[r2SCAN] monoclinic Ag4Al7 intermetallic [C2/m]: partial DOS of Ag 4d states at EF per eV and Ag atom = 0.056, partial DOS of Al 3p states at EF per eV and Al atom = 0.26